Simulation summary

* a-HfO2 (6.7 OH/nm²), reaction O-H* + HfCp2Cl2 → O-Hf(C5H5)2Cl* + HCl (HfCp2Cl2 = dichlorobis(cyclopentadienyl)hafnium) at a full inhibitor layer of bis(dimethylamino)dimethylsilane (bound by SiMe2(NMe2)2 + H* → SiC4H12N* + C2H7N; 1.7 per nm²), supercell area 1.19 nm², p_gas = 10 Pa: transition-state theory on HSE06-D3(BJ)//r2SCAN+rVV10 (remark: not checked against measurements; from a constrained structure, not a true saddle; one patch of a glass that a learned potential made; with estimated vibrations) log10 of the site-normalized net reaction rate in s⁻¹ at 150 °C, with competing channels neglected -10.5, log10 of the site-normalized net reaction rate in s⁻¹ at 250 °C, with competing channels neglected -8.2, log10 of the site-normalized net reaction rate in s⁻¹ at 350 °C, with competing channels neglected -6.7
* cyclo[CH2CH2CH2CH2CH2] adsorbed on W(110): r2SCAN+rVV10//rev-vdW-DF2 (remark: the same calculation in rev-vdW-DF2 missed its lab check) adsorption energy E_ads (negative = bound) -0.69 eV, reaction energy of formation from gaseous CH4 and gaseous H2 3.24 eV
* a-Al2O3 (7.2 OH/nm²), tricarbonyl(cycloheptatriene)molybdenum adsorbed on a full inhibitor layer of aniline (bound by aniline + OH* → C6H6N* + H2O; 4.5 per nm²), less one molecule per cell,, surface cell area 1.11 nm²: transition-state theory on rev-vdW-DF2//r2SCAN+rVV10 (remark: not checked against measurements; one patch of a glass that a learned potential made; the slab has a lower form; with estimated vibrations) log10 of the rate coefficient for molecular desorption in s⁻¹ at 150 °C 12.0
* N dopant at the O site of amorphous In-Zn-O with cation ratio In:Zn = 1:1, on a fourfold-coordinated O site with Zn (1.92, 1.96, 2.04 Å) and In (2.21 Å) neighbors in the pristine host: r²SCAN (remark: a learned potential made the glass; not checked against measurements, and a related check on crystals missed; a single hole may be bound too weakly; one site in one model; includes a lasting rearrangement of the glass; in a larger cell the conduction band may take its electrons) effective electron correlation energy (U) -0.08 eV
* W on free-standing 1L h-BN with a V_B whose 3 under-coordinated rim atoms are replaced by O: HSE06+rVV10 on r2SCAN+rVV10 geometries (remark: not checked against measurements; the top is a crossing of two electronic states; a trap on the path costs more to leave; assumes that the spin changes freely) permeation barrier across the sheet, referenced to the landing site 2.35 eV
* amorphous Si3N4 with 4.3 NH2 and 4.3 NH per nm², tricarbonyl(trimethylenemethane)ruthenium adsorbed on a full inhibitor layer of trichloro(propyl)silane (bound by Si(nPr)Cl3 + H* → SiC3H7Cl2* + HCl; 2.6 per nm²), 1.16 nm² cell: r2SCAN+rVV10 (remark: one patch of a glass that a learned potential made; the slab has a lower form) shortest O–H distance between the molecule and the surface (O in the molecule, H in the surface) 2.44 Å, vertical position of the precursor's Ru atom relative to the topmost non-hydrogen atom of the unperturbed layer, positive above 0.9 Å, net charge of the adsorbed molecule by Bader charge analysis -0.01 e
* Ru(0001) (clean surface), tetrakis(tert-butoxo)hafnium adsorbed on a full inhibitor layer of butanethiol (bound by BuSH → C4H9S* + ½ H2; 5.7 per nm²), supercell area 1.57 nm², p_gas = 10 Pa: transition-state theory on rev-vdW-DF2//r2SCAN+rVV10 (remark: not checked against measurements; with estimated vibrations) log10 θeq of the intact molecule at 250 °C, neglecting reactions -11.6
* epitaxial Au film lattice-matched in plane to the bare ZrN(100) substrate: r2SCAN+rVV10 (remark: this method missed its lab check on wetting) layer 1 addition energy per atom, relative to the equilibrium bulk metal (negative: wets) 0.35 eV, energy per atom to add ML 2, referenced to strain-free bulk metal 0.34 eV, energy per atom to add ML 3, referenced to strain-free bulk metal -0.03 eV, change in surface free energy from the first ML at 0 K, with the metal chemical potential set to the bulk metal 0.53 J m⁻², Eb per atom at 1 ML vs. free atoms (positive = bound) 3.47 eV
* reaction CClI(g) → CI(g) + Cl(g): r2SCAN-D4//ωB97X-D3(BJ) (remark: not checked against measurements) BDE(0 K) 3.44 eV
* Cu2Al3 (space group #164), Al_Cu defect: LAK + defect scattering theory (remark: not checked against measurements) direction-averaged residual resistivity per atomic percent in the dilute limit 3.77 μΩ cm per at.%
* stepped Si(001)-(2×1) with rebonded SB steps, H-terminated except at the reaction site, reaction SiHCl3(g) → SiHCl2* + Cl* (dissociative adsorption) at the two atoms of the upper terrace's last dimer (bare Si and bare Si), 4.73 nm² supercell: transition-state theory on HSE06-D3(BJ)//r2SCAN+rVV10 with a ωB97M-V cluster correction (remark: r2SCAN+rVV10 missed its lab check on barriers; a bare dimer is flat rather than buckled in some state) log rate (base 10, s⁻¹ per free site) with the gas at 1 Torr as the initial state, at 400 °C 2.2, log rate (base 10, s⁻¹ per free site) with the gas at 1 Torr as the initial state, at 600 °C 2.1, log rate (base 10, s⁻¹ per free site) with the gas at 1 Torr as the initial state, at 800 °C 2.0, log rate (base 10, s⁻¹ per free site) with the gas at 1 Torr as the initial state, at 1000 °C 2.0
* tetragonal (P42/nmc) ZrO2 with Mg on 3.12% of the cation sites and compensating vacancies on 1.56% of the O sites, clamped to the polar phase's (001) plane at -2% biaxial strain, in its own lowest orientation, one quasi-random Zr31MgO63 cell: r²SCAN (remark: not checked against measurements) theoretical electronic band gap (counting any defect levels) 4.46 eV
* gas-phase abstraction Ir(EtCp)(cod) + CH3 → Ir(cyclo[C(CHCH3)CHCHCHCH])(cod) + CH4, cod: 1,5-cyclooctadiene: ωB97X-D3(BJ) Hirshfeld charge of Ir in the first product 0.19 e, C-H bond length in the second product (bond formed by the reaction) 1.10 Å, Mayer bond order of the second product's new carbon–hydrogen bond 1.00, Hirshfeld (stockholder) charge on the second product's C atom -0.17 e
* dissociation of adsorbed SiH2Cl2 into adsorbed SiH2Cl and Cl on the Ni/Si-terminated NiSi(111) surface: r2SCAN+rVV10//rev-vdW-DF2 (remark: the same calculation in rev-vdW-DF2 missed its lab check; the saddle is mainly another motion than the bond's breaking; further bonds break past the saddle) ETS − EIS, with the adsorbed reactant as initial state 0.27 eV, apparent activation energy relative to the gas-phase reactant -0.15 eV
* Y adatom on Al-terminated D019 Al3Y(10-11), without reconstruction, thermodynamically most stable termination: RPBE (remark: the same calculation in r2SCAN missed its lab check on pure metals' adatoms; its lowest form is Y on Al's site plus Al adatom; a lower path may exist; this ideal face wouldn't be stable in equilibrium) Em (⊥ [010]) 1.20 eV, diffusion activation energy normal to [010], including the defect formation energy, for the stoichiometric crystal at 300 °C 2.46 eV, barrier height for diffusion across [010] (lowest metastable state on the path taken as zero) 0.86 eV
* gas-phase dissociation AlCl2(NMe2)⁺ → AlCl2⁺ + NMe2: ωB97M-V//ωB97X-D3(BJ) (remark: not checked against measurements) energy change on dissociation at 0 K 3.37 eV
* glassy SiO2 of low density, one H2 molecule, guest stationary in the most stable position of one cell, its centre 3.05 Å from the nearest atom of the empty glass, nearest guest–host pair H–O at 2.75 Å: r2SCAN+rVV10 (remark: the glass is a bond-switching model) sum of the net Bader charges of the molecule's atoms 0.01 e, molecular bond length d 0.746 Å, largest atomic displacement u_max (glass atoms only) 0.02 Å, strain energy E_strain of the host glass 0.00 eV
* AbA-BcB-AbA-stacked 3-layer MoSe2, anion positions in capital letters, lowest atomic plane first: optB86b-vdW (remark: not checked against measurements) valence band maximum with respect to the top-surface vacuum level -5.200 eV, conduction band minimum relative to the top vacuum level -4.161 eV
* amorphous MoO3 with 4.1 OH per nm² (a model of molybdenum's native oxide), reaction O-H* + MoCl5 → O-MoCl4* + HCl at a full inhibitor layer of ethanol (bound by EtOH + OH* → C2H5O* + H2O; 3.4 per nm²), 1.46 nm² cell: HSE06-D3(BJ)//r2SCAN+rVV10 (remark: not checked against measurements; one patch of a glass that a learned potential made) reaction energy from the separated reactants to the separated products -0.07 eV
* ZnO → Zn + O (gas phase): r2SCAN-D4//ωB97X-D3(BJ) (remark: not checked against measurements; the neutral has a lower form) BDE(0 K) 1.46 eV
* Ru-substituting Si at the [001] symmetric tilt Σ5 (210) grain boundary in CsCl-type RuAl, segregation site: most open Ru, boundary area per solute atom = 1.19 nm²: r²SCAN (remark: not checked against measurements) solute segregation energy, referenced to a substitutional site in bulk RuAl (negative values favour segregation) -2.33 eV
* gaseous SOF⁺, singlet, cation of: fluorooxosulfur: ωB97X-D3(BJ) R_S–O 1.393 Å, R_S–F 1.509 Å, θ(F–S–O) 112 °
* MoSi2 (space group I4/mmm), Sn migration by the vacancy mechanism, on Si's site, paired with a vacancy of Si: RPBE on r2SCAN geometries (remark: not checked against measurements; activation energies built on it missed their lab check) migration energy in the (001) plane 0.79 eV, upper bound on the 3D migration barrier 1.63 eV, highest transition-state energy among the impurity hops, referenced to the ground-state impurity–vacancy complex 0.45 eV
* contact between the (111) face of face-centered cubic copper and the (001) face of PtAl in the B20 structure, bottom-up sequence, lattice matching 17:4 (surface cells), largest strain 1.9%, in-plane rotation of close-packed rows 6° per successive crystal: GGA-PBEsol (remark: the same calculation in r2SCAN missed its lab check; an idealized interface) work of adhesion between the lower Cu and the upper PtAl 2.50 J m⁻²
* 4H-carborundum (space group #186), Y_C defect, 4H, C(k) site, charge state +2, 1 unpaired electron, off-center Y, free-carrier scattering neglected, defect concentration 1×10²⁰ cm⁻³, directionally averaged: HSE06 (partly with r2SCAN force constants) + T-matrix and Boltzmann transport (remark: the same calculation in r2SCAN missed its lab check on dopants that give free carriers; the defect's scattering is probably a little low; leaves out scattering by the defect's spin or reorientation; from a small supercell, whose images affect the defect strongly) phonon thermal conductivity at room temperature with mean free paths limited to 20 nm by boundary scattering 20.2 W/(m K), phonon thermal conductivity at room temperature with mean free paths limited to 100 nm by boundary scattering 35.5 W/(m K), phonon thermal conductivity at room temperature with mean free paths limited to 1000 nm by boundary scattering 51.9 W/(m K)
* one Co atom on free-standing pristine monolayer h-BN, at 2% biaxial tension: RPBE on r2SCAN+rVV10 geometries (remark: not checked against measurements; assumes that the spin changes freely) permeation barrier across the sheet, referenced to the landing site 4.82 eV
* model native oxide of Cu: Cu2O(100), bridging OH coverage 5.6 per nm², reaction Ru(chd)(CO)3 → Ru(chd)(CO)2* + CO (Ru(chd)(CO)3 = tricarbonyl(1,3-cyclohexadiene)ruthenium), supercell area 1.43 nm², p_gas = 10 Pa: transition-state theory on r2SCAN+rVV10 (remark: not checked against measurements) EA (Arrhenius) for volatile product desorption at 250 °C 0.79 eV, log10 of the pre-exponential factor for product desorption in s⁻¹ at 250 °C 16.3, base-10 logarithm of the product desorption rate constant in s⁻¹ at 250 °C 8.7
* metallic silver (space group #225), self-supporting film (orientation (110), thickness 0.44 nm), number of atomic layers: 3, T: 300 K, transport axis: [1-10]: PBEsol + non-self-consistent spin-orbit coupling on rescaled r2SCAN geometries (remark: not checked against measurements) ballistic conductance normalised to width 5.65 G₀/nm, specific ballistic conductance Gb/A 1.02 ×10¹⁵ S/m², Sharvin conductance per unit area relative to the bulk value 1.10, conductivity normalised by its bulk value at the same constant τ 1.06
* SiH3* on Mo(111), supercell area of 1.2 nm²: optB88-vdW//rev-vdW-DF2 (remark: a forced packing, past saturation) mean formation energy per adsorbate at 6.7 per nm², against SiH4(g) and H2(g) -2.21 eV
* aqueous [WO(OH)2(H2O)3]⁺, distorted octahedral, doublet: ωB97M-V/SMD//B3LYP-D4 with no outer waters HOMO eigenvalue -8.424 eV, LUMO energy level (E_LUMO, potentially a diffuse state) 0.293 eV, Gibbs energy of solvation in a continuum solvent -429.5 kJ mol⁻¹, magnitude of the dipole moment with the center of mass as origin 15.31 D
* L12 scandium trialuminide, Rh_Al defect: r²SCAN (remark: not checked against measurements) lowest eigenvalue of the elastic dipole tensor (positive for lattice expansion) -3.1 eV, second-largest principal component of the elastic dipole tensor (positive if the defect expands the lattice) -0.9 eV, maximum eigenvalue of the elastic dipole tensor Pij (positive = expansive) -0.9 eV
* isolated neutral Ru–Hg atom pair, head-on impact, CM-frame energies, lowest electronic state obtained: scalar-relativistic ωB97M-V (remark: not checked against measurements) classical turning point at 1 eV 2.216 Å, classical turning point at 3 eV 2.036 Å, classical turning point at 10 eV 1.792 Å, classical turning point at 30 eV 1.530 Å, classical turning point at 100 eV 1.235 Å, classical turning point at 300 eV 0.983 Å